Task: estimate the Boltzmann equation in PET-MAD, on a structure that the potential relaxed and DFT didn't result for tetragonal Li2HgSnSe4 (I-4, #82) (temperature: 300).
Answer: orientationally averaged κ_ph at T = 300 K from the BTE with MLIP force constants 1.70 W/(m K), MLIP-BTE lattice thermal conductivity κ_L in the best-conducting direction at 300 K 1.76 W/(m K), lowest principal lattice thermal conductivity (LTC) at 300 K from a phonon BTE calculation with a machine learning potential (MLP) 1.57 W/(m K), ratio of κ_L along the most conductive direction to that along the least conductive at 300 K (Boltzmann transport, ML interatomic potential) 1.12, average isotopically pure lattice thermal conductivity at 300 K (BTE, machine-learning potential) 1.72 W/(m K) and phonon ⟨Γ/ω⟩ at 300 K (MLIP, BTE) 2.32 %

Q: What does Boltzmann equation in PET-MAD, on a structure that the potential relaxed and DFT didn't give for orthorhombic ordered RbCd0.5Zn0.5P (Pmma, #51) (temperature: 300)?
A: The orientationally averaged κ_ph at T = 300 K from the BTE with MLIP force constants is 2.35 W/(m K), the MLIP-BTE lattice thermal conductivity κ_L in the best-conducting direction at 300 K is 3.13 W/(m K), the lowest principal lattice thermal conductivity (LTC) at 300 K from a phonon BTE calculation with a machine learning potential (MLP) is 1.30 W/(m K), the ratio of κ_L along the most conductive direction to that along the least conductive at 300 K (Boltzmann transport, ML interatomic potential) is 2.42, the average isotopically pure lattice thermal conductivity at 300 K (BTE, machine-learning potential) is 2.39 W/(m K) and the phonon ⟨Γ/ω⟩ at 300 K (MLIP, BTE) is 1.66 %.

Task: estimate the Boltzmann equation in PET-MAD, on a structure that the potential relaxed and DFT didn't result for tetragonal AgAl3Sb2Te2 (P-4m2, #115) (temperature: 300).
Answer: orientationally averaged κ_ph at T = 300 K from the BTE with MLIP force constants 4.70 W/(m K), MLIP-BTE lattice thermal conductivity κ_L in the best-conducting direction at 300 K 5.68 W/(m K), lowest principal lattice thermal conductivity (LTC) at 300 K from a phonon BTE calculation with a machine learning potential (MLP) 2.74 W/(m K), ratio of κ_L along the most conductive direction to that along the least conductive at 300 K (Boltzmann transport, ML interatomic potential) 2.07, average isotopically pure lattice thermal conductivity at 300 K (BTE, machine-learning potential) 4.76 W/(m K) and phonon ⟨Γ/ω⟩ at 300 K (MLIP, BTE) 1.07 %

Task: estimate the Boltzmann equation in PET-OMat, on a structure that the potential relaxed and DFT didn't result for rhombohedral GdLuO3 (R-3, #148) (temperature: 300).
Answer: orientationally averaged κ_ph at T = 300 K from the BTE with MLIP force constants 8.93 W/(m K), MLIP-BTE lattice thermal conductivity κ_L in the best-conducting direction at 300 K 9.26 W/(m K), lowest principal lattice thermal conductivity (LTC) at 300 K from a phonon BTE calculation with a machine learning potential (MLP) 8.28 W/(m K), ratio of κ_L along the most conductive direction to that along the least conductive at 300 K (Boltzmann transport, ML interatomic potential) 1.12, average isotopically pure lattice thermal conductivity at 300 K (BTE, machine-learning potential) 8.96 W/(m K) and phonon ⟨Γ/ω⟩ at 300 K (MLIP, BTE) 2.30 %

Q: What does Boltzmann equation in PET-MAD, on a structure that the potential relaxed and DFT didn't give for hexagonal MgIn2Ga2O7 (P63mc, #186) (temperature: 300)?
A: The orientationally averaged κ_ph at T = 300 K from the BTE with MLIP force constants is 15.39 W/(m K), the average isotopically pure lattice thermal conductivity at 300 K (BTE, machine-learning potential) is 15.59 W/(m K), the phonon ⟨Γ/ω⟩ at 300 K (MLIP, BTE) is 1.35 %, the κ_C/(κ_P + κ_C) at 300 K (phonon BTE, ML potential) is 2.46 %, the four-phonon scattering rate normalized to the total rate for heat-carrying phonons at 300 K (BTE with MLP force constants) is 3.4 % and the thermal-conductivity-weighted median phonon mean free path at 300 K from the BTE with a machine-learning interatomic potential is 40.7 nm.

Task: estimate the Boltzmann equation in PET-MAD, on a structure that the potential relaxed and DFT didn't result for monoclinic NaLi2BaYCd2Sb4 (P21/m, #11) (temperature: 300).
Answer: orientationally averaged κ_ph at T = 300 K from the BTE with MLIP force constants 0.85 W/(m K), MLIP-BTE lattice thermal conductivity κ_L in the best-conducting direction at 300 K 1.03 W/(m K), lowest principal lattice thermal conductivity (LTC) at 300 K from a phonon BTE calculation with a machine learning potential (MLP) 0.67 W/(m K), ratio of κ_L along the most conductive direction to that along the least conductive at 300 K (Boltzmann transport, ML interatomic potential) 1.53, average isotopically pure lattice thermal conductivity at 300 K (BTE, machine-learning potential) 0.85 W/(m K) and phonon ⟨Γ/ω⟩ at 300 K (MLIP, BTE) 5.97 %

Q: What does Boltzmann equation in PET-MAD, on a structure that the potential relaxed and DFT didn't give for orthorhombic CuPdO2 (Pmmm, #47) (temperature: 300)?
A: The orientationally averaged κ_ph at T = 300 K from the BTE with MLIP force constants is 42.00 W/(m K), the MLIP-BTE lattice thermal conductivity κ_L in the best-conducting direction at 300 K is 58.96 W/(m K), the lowest principal lattice thermal conductivity (LTC) at 300 K from a phonon BTE calculation with a machine learning potential (MLP) is 32.06 W/(m K), the ratio of κ_L along the most conductive direction to that along the least conductive at 300 K (Boltzmann transport, ML interatomic potential) is 1.84, the average isotopically pure lattice thermal conductivity at 300 K (BTE, machine-learning potential) is 44.63 W/(m K) and the phonon ⟨Γ/ω⟩ at 300 K (MLIP, BTE) is 0.90 %.

Task: estimate the Boltzmann equation in PET-MAD, on a structure that the potential relaxed and DFT didn't result for Zn2SnAs2Se (I-4m2) (temperature: 300).
Answer: orientationally averaged κ_ph at T = 300 K from the BTE with MLIP force constants 14.81 W/(m K), MLIP-BTE lattice thermal conductivity κ_L in the best-conducting direction at 300 K 16.62 W/(m K), lowest principal lattice thermal conductivity (LTC) at 300 K from a phonon BTE calculation with a machine learning potential (MLP) 11.19 W/(m K), ratio of κ_L along the most conductive direction to that along the least conductive at 300 K (Boltzmann transport, ML interatomic potential) 1.49, average isotopically pure lattice thermal conductivity at 300 K (BTE, machine-learning potential) 15.34 W/(m K) and phonon ⟨Γ/ω⟩ at 300 K (MLIP, BTE) 0.92 %

Q: What does Boltzmann equation in PET-MAD, on a structure that the potential relaxed and DFT didn't give for shandite Co3InSnS2 (temperature: 300)?
A: The orientationally averaged κ_ph at T = 300 K from the BTE with MLIP force constants is 3.89 W/(m K), the MLIP-BTE lattice thermal conductivity κ_L in the best-conducting direction at 300 K is 4.51 W/(m K), the lowest principal lattice thermal conductivity (LTC) at 300 K from a phonon BTE calculation with a machine learning potential (MLP) is 2.66 W/(m K), the ratio of κ_L along the most conductive direction to that along the least conductive at 300 K (Boltzmann transport, ML interatomic potential) is 1.69, the average isotopically pure lattice thermal conductivity at 300 K (BTE, machine-learning potential) is 3.95 W/(m K) and the phonon ⟨Γ/ω⟩ at 300 K (MLIP, BTE) is 2.11 %.

Q: What does Boltzmann equation in PET-MAD, on a structure that the potential relaxed and DFT didn't give for YHfONSe (P-3m1) (temperature: 300)?
A: The orientationally averaged κ_ph at T = 300 K from the BTE with MLIP force constants is 8.70 W/(m K), the MLIP-BTE lattice thermal conductivity κ_L in the best-conducting direction at 300 K is 11.13 W/(m K), the lowest principal lattice thermal conductivity (LTC) at 300 K from a phonon BTE calculation with a machine learning potential (MLP) is 3.84 W/(m K), the ratio of κ_L along the most conductive direction to that along the least conductive at 300 K (Boltzmann transport, ML interatomic potential) is 2.90, the average isotopically pure lattice thermal conductivity at 300 K (BTE, machine-learning potential) is 9.21 W/(m K) and the phonon ⟨Γ/ω⟩ at 300 K (MLIP, BTE) is 0.95 %.

Task: estimate the Boltzmann equation in PET-MAD, on a structure that the potential relaxed and DFT didn't result for monoclinic Sr2Pt3O8 (C2/m, #12) (temperature: 300).
Answer: orientationally averaged κ_ph at T = 300 K from the BTE with MLIP force constants 10.06 W/(m K), MLIP-BTE lattice thermal conductivity κ_L in the best-conducting direction at 300 K 12.08 W/(m K), lowest principal lattice thermal conductivity (LTC) at 300 K from a phonon BTE calculation with a machine learning potential (MLP) 6.40 W/(m K), ratio of κ_L along the most conductive direction to that along the least conductive at 300 K (Boltzmann transport, ML interatomic potential) 1.89, average isotopically pure lattice thermal conductivity at 300 K (BTE, machine-learning potential) 10.11 W/(m K) and phonon ⟨Γ/ω⟩ at 300 K (MLIP, BTE) 0.95 %

Q: What does Boltzmann equation in PET-MAD, on a structure that the potential relaxed and DFT didn't give for monoclinic ordered Mg2.75Hg0.25As2 (C2, #5) (temperature: 300)?
A: The orientationally averaged κ_ph at T = 300 K from the BTE with MLIP force constants is 0.97 W/(m K), the MLIP-BTE lattice thermal conductivity κ_L in the best-conducting direction at 300 K is 1.03 W/(m K), the lowest principal lattice thermal conductivity (LTC) at 300 K from a phonon BTE calculation with a machine learning potential (MLP) is 0.93 W/(m K), the ratio of κ_L along the most conductive direction to that along the least conductive at 300 K (Boltzmann transport, ML interatomic potential) is 1.11, the average isotopically pure lattice thermal conductivity at 300 K (BTE, machine-learning potential) is 0.97 W/(m K) and the phonon ⟨Γ/ω⟩ at 300 K (MLIP, BTE) is 2.32 %.

Q: What does Boltzmann equation in PET-MAD, on a structure that the potential relaxed and DFT didn't give for Cs3AlO3 (P21/c) (temperature: 300)?
A: The orientationally averaged κ_ph at T = 300 K from the BTE with MLIP force constants is 0.46 W/(m K), the MLIP-BTE lattice thermal conductivity κ_L in the best-conducting direction at 300 K is 0.55 W/(m K), the lowest principal lattice thermal conductivity (LTC) at 300 K from a phonon BTE calculation with a machine learning potential (MLP) is 0.35 W/(m K), the ratio of κ_L along the most conductive direction to that along the least conductive at 300 K (Boltzmann transport, ML interatomic potential) is 1.55, the average isotopically pure lattice thermal conductivity at 300 K (BTE, machine-learning potential) is 0.46 W/(m K) and the phonon ⟨Γ/ω⟩ at 300 K (MLIP, BTE) is 6.61 %.

Q: What does Boltzmann equation in PET-MAD, on a structure that the potential relaxed and DFT didn't give for monoclinic ordered Ba0.5Sr0.5LaGaO4 (P21, #4) (temperature: 300)?
A: The orientationally averaged κ_ph at T = 300 K from the BTE with MLIP force constants is 1.27 W/(m K), the MLIP-BTE lattice thermal conductivity κ_L in the best-conducting direction at 300 K is 1.51 W/(m K), the lowest principal lattice thermal conductivity (LTC) at 300 K from a phonon BTE calculation with a machine learning potential (MLP) is 1.11 W/(m K), the ratio of κ_L along the most conductive direction to that along the least conductive at 300 K (Boltzmann transport, ML interatomic potential) is 1.36, the average isotopically pure lattice thermal conductivity at 300 K (BTE, machine-learning potential) is 1.27 W/(m K) and the phonon ⟨Γ/ω⟩ at 300 K (MLIP, BTE) is 5.21 %.

Q: What does Boltzmann equation in PET-OMat, on a structure that the potential relaxed and DFT didn't give for NaNi2O4 (P21/m) (temperature: 300)?
A: The orientationally averaged κ_ph at T = 300 K from the BTE with MLIP force constants is 9.72 W/(m K), the MLIP-BTE lattice thermal conductivity κ_L in the best-conducting direction at 300 K is 15.81 W/(m K), the lowest principal lattice thermal conductivity (LTC) at 300 K from a phonon BTE calculation with a machine learning potential (MLP) is 2.59 W/(m K), the ratio of κ_L along the most conductive direction to that along the least conductive at 300 K (Boltzmann transport, ML interatomic potential) is 6.10, the average isotopically pure lattice thermal conductivity at 300 K (BTE, machine-learning potential) is 9.89 W/(m K) and the phonon ⟨Γ/ω⟩ at 300 K (MLIP, BTE) is 1.41 %.

Q: What does Boltzmann equation in PET-MAD, on a structure that the potential relaxed and DFT didn't give for rhombohedral RbLuO2 (R-3m, #166) (temperature: 300)?
A: The orientationally averaged κ_ph at T = 300 K from the BTE with MLIP force constants is 9.36 W/(m K), the MLIP-BTE lattice thermal conductivity κ_L in the best-conducting direction at 300 K is 11.19 W/(m K), the lowest principal lattice thermal conductivity (LTC) at 300 K from a phonon BTE calculation with a machine learning potential (MLP) is 5.70 W/(m K), the ratio of κ_L along the most conductive direction to that along the least conductive at 300 K (Boltzmann transport, ML interatomic potential) is 1.96, the average isotopically pure lattice thermal conductivity at 300 K (BTE, machine-learning potential) is 9.44 W/(m K) and the phonon ⟨Γ/ω⟩ at 300 K (MLIP, BTE) is 1.93 %.

Q: What does Boltzmann equation in PET-MAD, on a structure that the potential relaxed and DFT didn't give for chalcopyrite BeSiN2 (temperature: 300)?
A: The orientationally averaged κ_ph at T = 300 K from the BTE with MLIP force constants is 155.15 W/(m K), the MLIP-BTE lattice thermal conductivity κ_L in the best-conducting direction at 300 K is 166.51 W/(m K), the lowest principal lattice thermal conductivity (LTC) at 300 K from a phonon BTE calculation with a machine learning potential (MLP) is 149.47 W/(m K), the ratio of κ_L along the most conductive direction to that along the least conductive at 300 K (Boltzmann transport, ML interatomic potential) is 1.11, the average isotopically pure lattice thermal conductivity at 300 K (BTE, machine-learning potential) is 161.41 W/(m K) and the phonon ⟨Γ/ω⟩ at 300 K (MLIP, BTE) is 0.17 %.

Q: What does Boltzmann equation in PET-MAD, on a structure that the potential relaxed and DFT didn't give for trigonal ordered Mg0.375Zn0.625O (P3m1, #156) (temperature: 300)?
A: The orientationally averaged κ_ph at T = 300 K from the BTE with MLIP force constants is 29.78 W/(m K), the MLIP-BTE lattice thermal conductivity κ_L in the best-conducting direction at 300 K is 36.84 W/(m K), the lowest principal lattice thermal conductivity (LTC) at 300 K from a phonon BTE calculation with a machine learning potential (MLP) is 15.68 W/(m K), the ratio of κ_L along the most conductive direction to that along the least conductive at 300 K (Boltzmann transport, ML interatomic potential) is 2.35, the average isotopically pure lattice thermal conductivity at 300 K (BTE, machine-learning potential) is 32.65 W/(m K) and the phonon ⟨Γ/ω⟩ at 300 K (MLIP, BTE) is 0.70 %.

Q: What does Boltzmann equation in PET-MAD, on a structure that the potential relaxed and DFT didn't give for rhombohedral ordered LaGa0.5Al0.5O3 (R-3, #148) (temperature: 300)?
A: The orientationally averaged κ_ph at T = 300 K from the BTE with MLIP force constants is 4.92 W/(m K), the MLIP-BTE lattice thermal conductivity κ_L in the best-conducting direction at 300 K is 5.59 W/(m K), the lowest principal lattice thermal conductivity (LTC) at 300 K from a phonon BTE calculation with a machine learning potential (MLP) is 4.59 W/(m K), the ratio of κ_L along the most conductive direction to that along the least conductive at 300 K (Boltzmann transport, ML interatomic potential) is 1.22, the average isotopically pure lattice thermal conductivity at 300 K (BTE, machine-learning potential) is 4.93 W/(m K) and the phonon ⟨Γ/ω⟩ at 300 K (MLIP, BTE) is 2.93 %.

Task: estimate the Boltzmann equation in PET-OMat, on a structure that the potential relaxed and DFT didn't result for rhombohedral ordered Ba0.75Sr0.25CeAs2 (R-3m, #166) (temperature: 300).
Answer: orientationally averaged κ_ph at T = 300 K from the BTE with MLIP force constants 5.15 W/(m K), MLIP-BTE lattice thermal conductivity κ_L in the best-conducting direction at 300 K 5.97 W/(m K), lowest principal lattice thermal conductivity (LTC) at 300 K from a phonon BTE calculation with a machine learning potential (MLP) 4.74 W/(m K), ratio of κ_L along the most conductive direction to that along the least conductive at 300 K (Boltzmann transport, ML interatomic potential) 1.26, average isotopically pure lattice thermal conductivity at 300 K (BTE, machine-learning potential) 5.18 W/(m K) and phonon ⟨Γ/ω⟩ at 300 K (MLIP, BTE) 0.77 %

Q: What does Boltzmann equation in PET-MAD, on a structure that the potential relaxed and DFT didn't give for tetragonal SrBeF4 (I41/a, #88) (temperature: 300)?
A: The orientationally averaged κ_ph at T = 300 K from the BTE with MLIP force constants is 2.81 W/(m K), the MLIP-BTE lattice thermal conductivity κ_L in the best-conducting direction at 300 K is 3.15 W/(m K), the lowest principal lattice thermal conductivity (LTC) at 300 K from a phonon BTE calculation with a machine learning potential (MLP) is 2.13 W/(m K), the ratio of κ_L along the most conductive direction to that along the least conductive at 300 K (Boltzmann transport, ML interatomic potential) is 1.48, the average isotopically pure lattice thermal conductivity at 300 K (BTE, machine-learning potential) is 2.81 W/(m K) and the phonon ⟨Γ/ω⟩ at 300 K (MLIP, BTE) is 3.50 %.

Q: What does Boltzmann equation in PET-OMat, on a structure that the potential relaxed and DFT didn't give for monoclinic Sr3Mg3Mn2Pt4O18 (C2/m, #12) (temperature: 300) (remark: without scattering by spins)?
A: The orientationally averaged κ_ph at T = 300 K from the BTE with MLIP force constants is 6.48 W/(m K), the MLIP-BTE lattice thermal conductivity κ_L in the best-conducting direction at 300 K is 9.36 W/(m K), the lowest principal lattice thermal conductivity (LTC) at 300 K from a phonon BTE calculation with a machine learning potential (MLP) is 1.84 W/(m K), the ratio of κ_L along the most conductive direction to that along the least conductive at 300 K (Boltzmann transport, ML interatomic potential) is 5.08, the average isotopically pure lattice thermal conductivity at 300 K (BTE, machine-learning potential) is 6.60 W/(m K) and the MLIP lattice thermal conductivity in the a direction at 300 K from the phonon BTE is 9.36 W/(m K).

Task: estimate the Boltzmann equation in PET-MAD, on a structure that the potential relaxed and DFT didn't result for rhombohedral CaGa2Ge2As2 (R-3m, #166) (temperature: 300).
Answer: orientationally averaged κ_ph at T = 300 K from the BTE with MLIP force constants 9.12 W/(m K), MLIP-BTE lattice thermal conductivity κ_L in the best-conducting direction at 300 K 9.99 W/(m K), lowest principal lattice thermal conductivity (LTC) at 300 K from a phonon BTE calculation with a machine learning potential (MLP) 7.37 W/(m K), ratio of κ_L along the most conductive direction to that along the least conductive at 300 K (Boltzmann transport, ML interatomic potential) 1.36, average isotopically pure lattice thermal conductivity at 300 K (BTE, machine-learning potential) 9.35 W/(m K) and phonon ⟨Γ/ω⟩ at 300 K (MLIP, BTE) 0.84 %

Task: estimate the Boltzmann equation in PET-MAD, on a structure that the potential relaxed and DFT didn't result for orthorhombic Cs2Hg2CdSe4 (Ibam, #72) (temperature: 300).
Answer: orientationally averaged κ_ph at T = 300 K from the BTE with MLIP force constants 0.38 W/(m K), MLIP-BTE lattice thermal conductivity κ_L in the best-conducting direction at 300 K 0.42 W/(m K), lowest principal lattice thermal conductivity (LTC) at 300 K from a phonon BTE calculation with a machine learning potential (MLP) 0.35 W/(m K), ratio of κ_L along the most conductive direction to that along the least conductive at 300 K (Boltzmann transport, ML interatomic potential) 1.20, average isotopically pure lattice thermal conductivity at 300 K (BTE, machine-learning potential) 0.39 W/(m K) and phonon ⟨Γ/ω⟩ at 300 K (MLIP, BTE) 5.37 %